Simulation summary

crystal  symmetry  system  theory  remark  result
FeYSi  P4/nmm  -  mBEEF  -  volume 17.5 Å³/atom
GaNbF6  P312  -  DFT-PBEsol  doubtful  mean electron effective mass 4.93 m_e
ZrNbCN  P4/mmm  -  DFT (LDA)  without LO-TO splitting  highest zone-center phonon frequency 612 cm-1
PbCa3S4  P4/mmm  P = 2 GPa  DD-RSH-CAM  -  calculated band gap 1.78 eV